spinel MnCr2S4 [Fd-3m], temperature: 300 by r2SCAN => 4-phonon to total scattering rate ratio for heat-carrying modes (phonon BTE, r2SCAN, 300 K) 5.0 %, phonon mean-free-path at a normalised accumulated thermal conductivity of 0.5 at 300 K (Peierls–Boltzmann equation, r²SCAN) 127.5 nm